lanthanum copper oxide (La2Cu2O5) (C2/m, No. 12) | r2SCAN+U | zz component of the La electric-field-gradient tensor in its principal axis system: -7.88 ×10²¹ V/m² | lanthanum electric field gradient (EFG) asymmetry parameter: 0.71 | magnitude of e²qQ/h at the La site: 39.3 MHz | maximum lanthanum nuclear quadrupole resonance (NQR) frequency: 7.96 MHz | zz component of the Cu electric-field-gradient tensor in its principal axis system: 4.03 ×10²¹ V/m² | copper electric field gradient (EFG) asymmetry parameter: 0.88
LaYSn intermetallic (I4/mmm, No. 139) | r2SCAN | zz component of the La electric-field-gradient tensor in its principal axis system: -1.62 ×10²¹ V/m² | lanthanum electric field gradient (EFG) asymmetry parameter: 0.00 | magnitude of e²qQ/h at the La site: 8.07 MHz | maximum lanthanum nuclear quadrupole resonance (NQR) frequency: 1.73 MHz | zz component of the Y electric-field-gradient tensor in its principal axis system: 4.30 ×10²¹ V/m² | yttrium electric field gradient (EFG) asymmetry parameter: 0.94
lanthanum copper zinc silicide (La2Cu4ZnSi3) (P-4m2, No. 115) | r2SCAN | zz component of the La electric-field-gradient tensor in its principal axis system: 6.63 ×10²¹ V/m² | lanthanum electric field gradient (EFG) asymmetry parameter: 0.55 | magnitude of e²qQ/h at the La site: 33.0 MHz | maximum lanthanum nuclear quadrupole resonance (NQR) frequency: 6.86 MHz | zz component of the Zn electric-field-gradient tensor in its principal axis system: -1.72 ×10²¹ V/m² | zinc electric field gradient (EFG) asymmetry parameter: 0.00
MgAg2Zn2Ga2 intermetallic (C2/m, No. 12) | r2SCAN | zz component of the Zn electric-field-gradient tensor in its principal axis system: -1.59 ×10²¹ V/m² | zinc electric field gradient (EFG) asymmetry parameter: 0.91 | magnitude of e²qQ/h at the Zn site: 4.68 MHz | maximum zinc nuclear quadrupole resonance (NQR) frequency: 1.26 MHz | zz component of the Ga electric-field-gradient tensor in its principal axis system: -5.92 ×10²¹ V/m² | gallium electric field gradient (EFG) asymmetry parameter: 0.63
Rh4ZnAl3 (Pmmm) | r2SCAN | zz component of the Zn electric-field-gradient tensor in its principal axis system: 1.00 ×10²¹ V/m² | zinc electric field gradient (EFG) asymmetry parameter: 0.62 | magnitude of e²qQ/h at the Zn site: 2.96 MHz | maximum zinc nuclear quadrupole resonance (NQR) frequency: 0.834 MHz
Cu2MoO4 (Fddd) | r2SCAN | zz component of the Cu electric-field-gradient tensor in its principal axis system: -7.46 ×10²¹ V/m² | copper electric field gradient (EFG) asymmetry parameter: 0.17 | magnitude of e²qQ/h at the Cu site: 39.7 MHz | maximum copper nuclear quadrupole resonance (NQR) frequency: 20.0 MHz | zz component of the Mo electric-field-gradient tensor in its principal axis system: -1.15 ×10²¹ V/m² | molybdenum electric field gradient (EFG) asymmetry parameter: 0.28
Zr3Ru4Zn intermetallic (P4/mmm, No. 123) | r2SCAN | zz component of the Zn electric-field-gradient tensor in its principal axis system: -0.65 ×10²¹ V/m² | zinc electric field gradient (EFG) asymmetry parameter: 0.00 | magnitude of e²qQ/h at the Zn site: 1.90 MHz | maximum zinc nuclear quadrupole resonance (NQR) frequency: 0.571 MHz
SrCu4Ag (Cmmm) | r2SCAN | zz component of the Sr electric-field-gradient tensor in its principal axis system: 5.86 ×10²¹ V/m² | strontium electric field gradient (EFG) asymmetry parameter: 0.56 | magnitude of e²qQ/h at the Sr site: 43.2 MHz | maximum strontium nuclear quadrupole resonance (NQR) frequency: 7.01 MHz | zz component of the Ag electric-field-gradient tensor in its principal axis system: -13.3 ×10²¹ V/m² | silver electric field gradient (EFG) asymmetry parameter: 0.68
Rb2KAlAs2 (Ibam) | r2SCAN+rVV10 | zz component of the As electric-field-gradient tensor in its principal axis system: -10.0 ×10²¹ V/m² | arsenic electric field gradient (EFG) asymmetry parameter: 0.02 | magnitude of e²qQ/h at the As site: 75.4 MHz | maximum arsenic nuclear quadrupole resonance (NQR) frequency: 37.7 MHz
Sr2Pd4ZnIn3 intermetallic (P-4m2, No. 115) | r2SCAN | zz component of the Sr electric-field-gradient tensor in its principal axis system: -1.11 ×10²¹ V/m² | strontium electric field gradient (EFG) asymmetry parameter: 0.77 | magnitude of e²qQ/h at the Sr site: 8.19 MHz | maximum strontium nuclear quadrupole resonance (NQR) frequency: 1.30 MHz | zz component of the Zn electric-field-gradient tensor in its principal axis system: 4.42 ×10²¹ V/m² | zinc electric field gradient (EFG) asymmetry parameter: 0.00
LaZr2Zn9 intermetallic (R-3m, No. 166) | r2SCAN | zz component of the La electric-field-gradient tensor in its principal axis system: -2.08 ×10²¹ V/m² | lanthanum electric field gradient (EFG) asymmetry parameter: 0.00 | magnitude of e²qQ/h at the La site: 10.4 MHz | maximum lanthanum nuclear quadrupole resonance (NQR) frequency: 2.22 MHz | zz component of the Zr electric-field-gradient tensor in its principal axis system: 2.12 ×10²¹ V/m² | zirconium electric field gradient (EFG) asymmetry parameter: 0.00
Co12Ni17 intermetallic (I-43m, No. 217) | r2SCAN | zz component of the Co electric-field-gradient tensor in its principal axis system: -2.59 ×10²¹ V/m² | cobalt electric field gradient (EFG) asymmetry parameter: 0.32 | magnitude of e²qQ/h at the Co site: 26.4 MHz | maximum cobalt nuclear quadrupole resonance (NQR) frequency: 5.59 MHz
TlSrInTe3 (Cmcm) | r2SCAN+rVV10 | zz component of the In electric-field-gradient tensor in its principal axis system: -9.34 ×10²¹ V/m² | indium electric field gradient (EFG) asymmetry parameter: 0.56 | magnitude of e²qQ/h at the In site: 174 MHz | maximum indium nuclear quadrupole resonance (NQR) frequency: 28.3 MHz
CuAg2ZnGa intermetallic (Imm2, No. 44) | r2SCAN | zz component of the Cu electric-field-gradient tensor in its principal axis system: -1.53 ×10²¹ V/m² | copper electric field gradient (EFG) asymmetry parameter: 0.73 | magnitude of e²qQ/h at the Cu site: 8.12 MHz | maximum copper nuclear quadrupole resonance (NQR) frequency: 4.40 MHz | zz component of the Zn electric-field-gradient tensor in its principal axis system: 6.02 ×10²¹ V/m² | zinc electric field gradient (EFG) asymmetry parameter: 0.30
magnesium platinum germanide (MgPt2Ge) (Cmcm, No. 63) | r2SCAN | zz component of the Mg electric-field-gradient tensor in its principal axis system: 1.02 ×10²¹ V/m² | magnesium electric field gradient (EFG) asymmetry parameter: 0.54 | magnitude of e²qQ/h at the Mg site: 4.90 MHz | maximum magnesium nuclear quadrupole resonance (NQR) frequency: 1.40 MHz | zz component of the Ge electric-field-gradient tensor in its principal axis system: -5.92 ×10²¹ V/m² | germanium electric field gradient (EFG) asymmetry parameter: 0.71
thallium lead indium bromide (Tl3PbIn3Br8) (R-3m, No. 166) | r2SCAN+rVV10 | zz component of the Tl electric-field-gradient tensor in its principal axis system: 3.67 ×10²¹ V/m² | thallium electric field gradient (EFG) asymmetry parameter: 0.55 | zz component of the Pb electric-field-gradient tensor in its principal axis system: 0.033 ×10²¹ V/m² | lead electric field gradient (EFG) asymmetry parameter: 0.00 | zz component of the In electric-field-gradient tensor in its principal axis system: 1.37 ×10²¹ V/m² | indium electric field gradient (EFG) asymmetry parameter: 0.53
Fe2SbCl8 (C2/m) | r2SCAN+U+rVV10 | zz component of the Fe electric-field-gradient tensor in its principal axis system: 9.97 ×10²¹ V/m² | iron electric field gradient (EFG) asymmetry parameter: 0.66 | zz component of the Sb electric-field-gradient tensor in its principal axis system: -5.98 ×10²¹ V/m² | antimony electric field gradient (EFG) asymmetry parameter: 0.19 | magnitude of e²qQ/h at the Sb site: 78.5 MHz | maximum antimony nuclear quadrupole resonance (NQR) frequency: 23.4 MHz
cesium copper niobium sulfide (Cs2CuNbS4) (Fddd, No. 70) | r2SCAN+rVV10 | zz component of the S electric-field-gradient tensor in its principal axis system: 3.91 ×10²¹ V/m² | sulfur electric field gradient (EFG) asymmetry parameter: 0.30 | magnitude of e²qQ/h at the S site: 6.55 MHz | maximum sulfur nuclear quadrupole resonance (NQR) frequency: 3.33 MHz
titanium tantalum zinc carbide (Ti2TaZnC) (P4/mmm, No. 123) | r2SCAN | zz component of the Ti electric-field-gradient tensor in its principal axis system: -12.1 ×10²¹ V/m² | titanium electric field gradient (EFG) asymmetry parameter: 0.24 | magnitude of e²qQ/h at the Ti site: 72.0 MHz | maximum titanium nuclear quadrupole resonance (NQR) frequency: 15.3 MHz | zz component of the Ta electric-field-gradient tensor in its principal axis system: -66.2 ×10²¹ V/m² | tantalum electric field gradient (EFG) asymmetry parameter: 0.00
SbO2H5F6 (P-1, No. 2) | r2SCAN+rVV10 | zz component of the Sb electric-field-gradient tensor in its principal axis system: 2.06 ×10²¹ V/m² | antimony electric field gradient (EFG) asymmetry parameter: 0.55 | magnitude of e²qQ/h at the Sb site: 27.0 MHz | maximum antimony nuclear quadrupole resonance (NQR) frequency: 7.70 MHz
barium indium oxide (Ba4InO2) (Ima2, No. 46) | r2SCAN+rVV10 | zz component of the In electric-field-gradient tensor in its principal axis system: 10.8 ×10²¹ V/m² | indium electric field gradient (EFG) asymmetry parameter: 0.52 | magnitude of e²qQ/h at the In site: 202 MHz | maximum indium nuclear quadrupole resonance (NQR) frequency: 32.8 MHz
SrHBr (P4/nmm, No. 129) | r2SCAN | zz component of the Sr electric-field-gradient tensor in its principal axis system: 2.22 ×10²¹ V/m² | strontium electric field gradient (EFG) asymmetry parameter: 0.00 | magnitude of e²qQ/h at the Sr site: 16.4 MHz | maximum strontium nuclear quadrupole resonance (NQR) frequency: 2.73 MHz | zz component of the H electric-field-gradient tensor in its principal axis system: -0.019 ×10²¹ V/m² | hydrogen electric field gradient (EFG) asymmetry parameter: 0.00
Ti3PdN (I4/mcm) | r2SCAN | zz component of the N electric-field-gradient tensor in its principal axis system: 0.09 ×10²¹ V/m² | nitrogen electric field gradient (EFG) asymmetry parameter: 0.00 | magnitude of e²qQ/h at the N site: 0.042 MHz | maximum nitrogen nuclear quadrupole resonance (NQR) frequency: 0.032 MHz
lanthanum yttrium indium carbide (La2YInC) (P4/mmm, No. 123) | r2SCAN | zz component of the In electric-field-gradient tensor in its principal axis system: -2.35 ×10²¹ V/m² | indium electric field gradient (EFG) asymmetry parameter: 0.00 | magnitude of e²qQ/h at the In site: 44.0 MHz | maximum indium nuclear quadrupole resonance (NQR) frequency: 7.33 MHz | zz component of the C electric-field-gradient tensor in its principal axis system: 0.19 ×10²¹ V/m² | carbon electric field gradient (EFG) asymmetry parameter: 0.00
barium lead plutonium oxide (Ba2PbPuO6) (Fm-3m, No. 225) | r2SCAN+U | zz component of the O electric-field-gradient tensor in its principal axis system: 5.87 ×10²¹ V/m² | oxygen electric field gradient (EFG) asymmetry parameter: 0.10 | magnitude of e²qQ/h at the O site: 3.63 MHz | maximum oxygen nuclear quadrupole resonance (NQR) frequency: 1.09 MHz
CsUOSe2 (P21/m) | r2SCAN+rVV10 | zz component of the Cs electric-field-gradient tensor in its principal axis system: -4.70 ×10²¹ V/m² | cesium electric field gradient (EFG) asymmetry parameter: 0.47 | magnitude of e²qQ/h at the Cs site: 0.390 MHz | maximum cesium nuclear quadrupole resonance (NQR) frequency: 0.082 MHz | zz component of the O electric-field-gradient tensor in its principal axis system: -1.01 ×10²¹ V/m² | oxygen electric field gradient (EFG) asymmetry parameter: 0.23
Ba4NiFe3O12 (R-3m) | r2SCAN+U | zz component of the Ni electric-field-gradient tensor in its principal axis system: 0.68 ×10²¹ V/m² | nickel electric field gradient (EFG) asymmetry parameter: 0.00 | magnitude of e²qQ/h at the Ni site: 2.64 MHz | maximum nickel nuclear quadrupole resonance (NQR) frequency: 1.32 MHz
BaAu4Al4 intermetallic (I4/m, No. 87) | r2SCAN | zz component of the Ba electric-field-gradient tensor in its principal axis system: 10.8 ×10²¹ V/m² | barium electric field gradient (EFG) asymmetry parameter: 0.00 | magnitude of e²qQ/h at the Ba site: 61.9 MHz | maximum barium nuclear quadrupole resonance (NQR) frequency: 30.9 MHz | zz component of the Al electric-field-gradient tensor in its principal axis system: 1.34 ×10²¹ V/m² | aluminum electric field gradient (EFG) asymmetry parameter: 0.85
Sc6SiAs2S3 (C2/m) | r2SCAN | zz component of the Si electric-field-gradient tensor in its principal axis system: 0.39 ×10²¹ V/m² | silicon electric field gradient (EFG) asymmetry parameter: 0.81 | zz component of the As electric-field-gradient tensor in its principal axis system: 0.43 ×10²¹ V/m² | arsenic electric field gradient (EFG) asymmetry parameter: 0.52 | magnitude of e²qQ/h at the As site: 3.22 MHz | maximum arsenic nuclear quadrupole resonance (NQR) frequency: 1.68 MHz
BaLaRh2In4 (Amm2) | r2SCAN | zz component of the Ba electric-field-gradient tensor in its principal axis system: -4.64 ×10²¹ V/m² | barium electric field gradient (EFG) asymmetry parameter: 0.89 | magnitude of e²qQ/h at the Ba site: 26.5 MHz | maximum barium nuclear quadrupole resonance (NQR) frequency: 14.9 MHz | zz component of the La electric-field-gradient tensor in its principal axis system: 6.35 ×10²¹ V/m² | lanthanum electric field gradient (EFG) asymmetry parameter: 0.40
CdBeSi2P4 (I-4, No. 82) | r2SCAN | zz component of the P electric-field-gradient tensor in its principal axis system: -5.63 ×10²¹ V/m² | phosphorus electric field gradient (EFG) asymmetry parameter: 0.98
calcium manganese iron arsenide (CaMnFeAs2) (I-4m2, No. 119) | r2SCAN | zz component of the Ca electric-field-gradient tensor in its principal axis system: 0.99 ×10²¹ V/m² | calcium electric field gradient (EFG) asymmetry parameter: 0.88 | magnitude of e²qQ/h at the Ca site: 0.978 MHz | maximum calcium nuclear quadrupole resonance (NQR) frequency: 0.192 MHz | zz component of the Mn electric-field-gradient tensor in its principal axis system: 3.43 ×10²¹ V/m² | manganese electric field gradient (EFG) asymmetry parameter: 0.32